Calculated properties

At the r2SCAN+rVV10 level, a freestanding (1̄11)-oriented monoclinic ZrO₂ (P21/c) thin film with a thickness of 6 cation layers (unpassivated, 1 Nb_Zr and 1 N_O per 44 Å² cell, sited in the outermost cation layer) (remark: this method missed its lab check) shows an E_seg, energy with the dopant at the segregated site minus that with it at the film center of -0.445 eV per Nb. According to rev-vdW-DF2, vanadium on In's site in free-standing monolayer InSe (remark: not checked against measurements) has a charge-neutral formation energy with chemical potentials from bcc V and solid In of 1.14 eV. According to DFT-HSE06, V_N near the Si₂N₂O/Si(001) interface (distance to interface 1 = 3.3 Å, in a-Si₂N₂O, Si coordination number 3) (remark: one site in one model; this method missed its lab check) has a thermodynamic transition level ε(+1/0) relative to the Si valence band maximum of 0.55 eV, a depth of the (+1/0) transition level below the Si conduction band edge of 0.58 eV, a thermodynamic charge-state transition energy (+1/0) measured from the valence band top of amorphous Si₂N₂O of 2.16 eV, a thermodynamic transition level (+1/0), energy below the conduction band minimum of amorphous Si₂N₂O of 2.85 eV, a thermodynamic transition level ε(0/-1) relative to the Si valence band maximum of 1.04 eV and a depth of the (0/-1) transition level below the Si conduction band edge of 0.09 eV. At the DFT-r2SCAN level, an O atom (bonded to 4 Zn; 3.59 Å from the defect) at an O vacancy holding one H (charge +1; as H on metal; the missing O was bonded to 1 Ga and 3 Zn; nearest metals Zn at 1.7 Å, Zn at 2.1 Å, Ga at 2.7 Å, Zn at 2.7 Å and Ga at 3.5 Å) in amorphous In-Ga-Zn oxide (In:Ga:Zn = 1:3:6) (remark: not checked against measurements; a learned potential made the glass; without the cell's charged background, about 0.2 eV higher per unit of positive charge; with the core hole its sign may differ) shows an initial-state chemical shift of the O 1s binding energy from its mean in the defect-free film of 0.18 eV and a defect-induced initial-state shift in the O 1s binding energy of the same atom of -0.04 eV. At the r2SCAN on r2SCAN+rVV10 geometries level, a surface W atom (bonded to 10 W, and to F and S of the adsorbate; 0.1 Å above the adsorbate-free surface's top heavy atom) beside reacted SF4 (split into S (on W) and 4 × F (on W)) on bare W(110) (coverage 0.88 per nm²) (remark: other products may be lower) shows a Bader charge on W in the ground state of 0.32 e and a Bader atomic charge q(W) in the core-hole final state, hole charge counted of -0.20 e. According to CCSD(T)//ωB97X-D3(BJ), the gas-phase dissociative electron attachment e⁻ + BCl2(dmp) → BCl2 + dmp⁻ (dmp: 3-dimethylaminopropyl) (remark: not checked against measurements) has a thermochemical reaction threshold ΔE(0 K) of 5.42 eV. According to r2SCAN+rVV10, the band of the O-H stretch of OH bonded to Si (2 modes per cell) at the reacting site before the step O-H* + SiMe3(OEt) → O-SiMe2(OEt)* + CH4 on amorphous SiO₂ surface model (OH coverage = 4.1 nm⁻²) (simulation cell of 1.5 nm²) (remark: one small patch, and a learned potential made the glass) has a ⟨d⟩ of the stretching bonds of 0.959 Å and a Cartesian IFC between the bonded atoms in the bond direction of 50.8 eV/Å². According to DFT (LDA), polar o-Hf₀.₂₅Zr₀.₇₅O₂ with 12.5% of the cations replaced by Sc and 3.12% of the O sites left vacant as compensation (zero stress, single Zr₂₁Hf₇Sc₄O₆₂ SQS, homogeneous polarization switching via the tetragonal phase) (remark: not checked against measurements; probably an upper bound) has a ΔE_sw (switching barrier) of 11.6 meV per formula unit. According to HSE06 on r2SCAN geometries, diamond (Fd-3m) with Si on 1.56% of the C sites (2.8×10²¹ cm⁻³) (periodic array of neutral dopants, at the undoped r2SCAN lattice, no spin-orbit coupling) (remark: not checked against measurements) has an rms electron–impurity matrix element times supercell volume at momentum transfer 0.88 Å⁻¹, 0.00 eV from the band edge of 29 eV Å³. According to HISS, B on Si's site near the interface of SiO2 on Si(001) (model 3) (distance to interface 2 = 1.5 Å, in a-SiO₂, O coordination number 4) (remark: one site in one model; shallow levels aren't counted) has a stable charge state throughout the Si band gap of -1 e. At the ωB97M-V/SMD//B3LYP-D4 with no outer waters and a literature proton hydration energy level, the aqueous equilibrium [Cr(C6H5O7)(H2O)3] ⇌ [Cr(C6H5O7)(OH)(H2O)2]⁻ + H⁺ (ligand, in any protonation state: citrate) (remark: this method missed its lab check; the method's mean absolute error on like measurements is 4.1 log units) shows an acid dissociation constant (pKa) at 25 °C of 4.4 and a ΔG°_rxn(25 °C) of 25.3 kJ/mol. At the DFT-r2SCAN level, amorphous indium gallium zinc oxide (In:Ga:Zn = 3:1:1 in atomic ratio) with interstitial oxygen (site hosting a peroxo group at defect charge 0, one O having Zn and In neighbors at 1.99 and 2.18 Å respectively, its partner three In at 2.15, 2.24 and 2.64 Å) (remark: a learned potential made the glass; not checked against measurements, and a related check on crystals missed; a single hole may be bound too weakly; one site in one model; includes a lasting rearrangement of the glass) shows a (2-/-) double acceptor level below the conduction band of 0.78 eV and a (2-/-) double acceptor level above the valence band of 0.35 eV. At the DFT-HSE06 level, O in an interstitial position adjacent to Si-site Sc in 4H-SiC (4H polytype, charge +1, spin 1, on the quasi-cubic site of Si, about C1 symmetry, nucleus: C with 3 Si at 1.85 to 1.88 Å and 1 Sc at 2.13 Å, 3.68 Å from the atom with the most spin) (remark: the ground state is unsure) shows a ¹³C hyperfine tensor eigenvalue with the smallest absolute value of 1.87 MHz, a ¹³C hyperfine principal value A_2 (intermediate in magnitude) of 2.24 MHz, a ¹³C hyperfine principal value A_zz (largest in magnitude) of 73.1 MHz and a core spin-polarisation contribution to the ¹³C Fermi contact term of -27.5 MHz. According to harmonic transition-state theory on rev-vdW-DF2, the reaction Rh(acac)(cod)* → Rh(CH3C(O)CHC(CH2)O)(cod)* + H* on Rh(211) precovered with 11.2 H per nm² (1.78 nm² cell, acac: acetylacetonate, cod: 1,5-cyclooctadiene) (remark: this method missed its lab check on clean surfaces' barriers; any barrier to entering the layer is left out; may be too fast, as any rise to the separated fragments isn't counted) has a log10 of the reactive sticking probability at 300 °C, assuming no blocking by the layer of 0.0. At the HSE06 on r2SCAN+rVV10 geometries level, rock salt AlN with Sr on 8.33% of the cation sites and Hf on 8.33% of the cation sites (stress-free, one quasi-random Al40Sr4Hf4N48 cell) (remark: not checked against measurements) shows an E_VBM − E_VBM(wurtzite), aligned at the anions of 0.05 eV and a lowest unoccupied level relative to that of the wurtzite phase, aligned at the anions of 0.08 eV. According to DFT-r2SCAN, GeTe [R3m] (polar rhombohedral structure, in shear on (01-1-1) along [10-11], other stresses relaxed) (remark: past the peak, where the crystal may have given way) has a ΔV/V_0 at shear strain γ = 4.4% of -0.9 %. According to DFT-HSE06, Ba- and Ta-codoped o-Hf₀.₅Zr₀.₅O₂ (Pca2₁), Ba at 3.12% and Ta at 6.25% of the cation sublattice (zero stress, single Zr₁₅Hf₁₄Ta₂BaO₆₄ SQS, single domain, axis 1 ∥ long axis, axis 3 ∥ P (fluorite reference)) (remark: not checked against measurements) has a 33 component of the piezoelectric strain tensor d of -1.8 pm/V, a 31 component of the piezoelectric strain tensor d of -6.1 pm/V, a 32 component of the piezoelectric strain tensor d of -1.7 pm/V, a 15 component of the piezoelectric strain tensor d of -3.7 pm/V, a 24 component of the piezoelectric strain tensor d of 8.1 pm/V and a thin-film piezoelectric coefficient d33,f along c, substrate-clamped of -3.88 pm/V. According to DFT-r2SCAN, Al-site Bi in ScAl₃ [Pm3̄m] has a QTAIM atomic charge q(Bi) of -1.31 e, a magnetic moment on the Bi atom of 0 μB, a trace of the relaxation volume tensor of 13.1 Å3, a minimum Bi-Sc distance of 2.92 Å and a minimum Bi-Al distance of 3.02 Å. At the HISS + one-dimensional multiphonon theory with HSE06 coupling level, Mg on Hf's site next to interstitial H in HfZrO4 [Pc] (net spin 1 μB at charge +2 and 0 μB at charge +1, in a metastable form at charge +1) (remark: the host also self-traps holes; such values missed their lab check badly, and real capture can be far faster) shows a direct multiphonon hole capture cross-section at 300 K, charge state +1 of 1.1e-16 cm². At the ωB97M-V//ωB97X-D3(BJ) level, the gas-phase addition reaction between Nb((CH₃)₃CN)(N(CH₃)₂)3 and BCl₃ that gives Nb(BCl₂NC(CH₃)₃)(N(CH₃)₂)3Cl (remark: not checked against measurements) shows an enthalpy of the singlet transition state for step 1 of 2 relative to the separated reactants at 298 K of -8.5 kJ/mol. At the LAK on r2SCAN geometries level, an H atom (of a hydroxyl; nearest O at 0.990 and 1.83 Å; its O has In at 2.16 Å (which has 6 O), In at 2.17 Å (5 O), In at 2.33 Å (5 O)) at interstitial H (charge +1; as a hydroxyl; nearest metals In at 2.6 Å, In at 2.6 Å, In at 2.7 Å, Zn at 2.8 Å and Zn at 2.9 Å) in amorphous indium-zinc oxide (2:1 In:Zn) (remark: such values missed their lab check, which had only other elements; a learned potential made the glass) shows a ²H quadrupole coupling constant C_Q of 0.221 MHz and a η_Q of 0.04. According to RPBE//r2SCAN+rVV10, the reaction Sn* + F* + SiBr4(g) → SnBr* + SiFBr3(g) at a top Sn atom (originally bonded to 6 F) on (001) SnF₄ surface (cell area 1.65 nm²) (remark: not checked against measurements) has a ΔE_uptake of the ligand of -0.82 eV. According to DD-RSH-CAM, C-site Ru in Si₂CN₄ [Aea2] has a shortest Ru–N bond length, q = +2 of 1.66 Å, a distance of the Ru atom from the lattice site, charge +2 of 1.06 Å, a shortest Ru–N bond length, q = +1 of 1.65 Å, a distance of the Ru atom from the lattice site, charge +1 of 1.02 Å, a shortest Ru–N bond length, q = 0 of 1.71 Å and a distance of the Ru atom from the lattice site, charge 0 of 1.12 Å. According to HSE06 on r2SCAN+rVV10 geometries, tetragonal HfO₂:Ca,Ta (P42/nmc, 3.12% Ca and 6.25% Ta relative to all cations) (fully relaxed Hf₂₉Ta₂CaO₆₄ supercell, one special quasi-random structure) (remark: not checked against measurements; the tetragonal cell is distorted, and is tetragonal only on average) has an energy of the highest filled state with respect to the polar Pca2_1 phase's, with the anions as the alignment reference of -0.05 eV and an anion-aligned conduction band edge, with the polar Pca21 phase's conduction band edge as zero of 0.05 eV.